Calculated properties

4H-SiC in P6_3mc, boron-beryllium pair (B_{Si}–Be_{Si}), in its lowest form at each charge / DD-r²SCAN (remark: the pair may not be bound; not checked against measurements) / relaxation volume (charge -2, Fermi level at the valence band top) -5.6 Å³ / relaxation volume (charge -2, Fermi level at the conduction band bottom) -6.5 Å³ / slope of the formation energy with tensile biaxial strain in the (001) plane (charge -2, Fermi level at the valence band top) 215 meV/% / slope of the formation energy with tensile strain under uniaxial stress along [100] (charge -2, Fermi level at the valence band top, minimum over orientations) 74 meV/% / slope of the formation energy with tensile strain under uniaxial stress along [100] (charge -2, Fermi level at the valence band top, maximum over orientations) 92 meV/%
cubic Y2O3, vanadium on the yttrium site, in its lowest form at each charge / DD-r²SCAN (remark: not checked against measurements) / relaxation volume (charge -1, Fermi level at the valence band top) -4.7 Å³ / relaxation volume (charge -1, Fermi level at the conduction band bottom) -9.4 Å³
monoclinic HfO2, sulfur-scandium pair (S_{O}–Sc_{Hf}), in its lowest form at each charge / DFT-HSE06 (remark: not checked against measurements) / relaxation volume (charge +3, Fermi level at the valence band top) 6.4 Å³ / relaxation volume (charge +3, Fermi level at the conduction band bottom) 6.6 Å³ / slope of the formation energy with tensile biaxial strain in the (001) plane (charge +3, Fermi level at the valence band top) -210 meV/% / slope of the formation energy with tensile strain under uniaxial stress along [100] (charge +3, Fermi level at the valence band top) 14 meV/%
wurtzite AlN in P63mc, S on N's site next to Ti on Al's site, in its lowest form at each charge / DFT-r2SCAN (remark: the pair may not be bound; not checked against measurements) / relaxation volume (charge +2, Fermi level at the valence band top) 15.1 Å³ / relaxation volume (charge +2, Fermi level at the conduction band bottom) 28.6 Å³ / slope of the formation energy with tensile biaxial strain in the (001) plane (charge +2, Fermi level at the valence band top) -194 meV/% / slope of the formation energy with tensile strain under uniaxial stress along [100] (charge +2, Fermi level at the valence band top) -69 meV/%
diamond cubic Si, boron-bismuth pair (B_{Si}–Bi_{Si}), in its lowest form at each charge / DFT-r2SCAN / relaxation volume (charge 0) -1.2 Å³ / slope of the formation energy with tensile biaxial strain in the (001) plane (charge 0) 9 meV/% / slope of the formation energy with tensile strain under uniaxial stress along [110] (charge 0, minimum over orientations) -3 meV/% / slope of the formation energy with tensile strain under uniaxial stress along [110] (charge 0, maximum over orientations) 12 meV/%
zinc blende GaP, hafnium on the gallium site, in its lowest form at each charge / DFT-HSE06 (remark: not checked against measurements) / relaxation volume (charge 0) 11.6 Å³ / slope of the formation energy with tensile biaxial strain in the (001) plane (charge 0, minimum over orientations) -91 meV/% / slope of the formation energy with tensile biaxial strain in the (001) plane (charge 0, maximum over orientations) -37 meV/% / slope of the formation energy with tensile strain under uniaxial stress along [110] (charge 0, minimum over orientations) -44 meV/% / slope of the formation energy with tensile strain under uniaxial stress along [110] (charge 0, maximum over orientations) -18 meV/%
α-quartz GeO2 in P3121, interstitial Al, in the lowest form on its migration path / DFT-r2SCAN (remark: a rival form or path lies close; not checked against measurements) / relaxation volume (charge +3, Fermi level at the valence band top) -1.1 Å³ / relaxation volume (charge +3, Fermi level at the conduction band bottom) 18.9 Å³
hexagonal La2O3 in P-3m1, interstitial Pt, in the lowest form on its migration path / DFT-r2SCAN (remark: a rival form or path lies close; not checked against measurements) / relaxation volume (charge 0) 27.7 Å³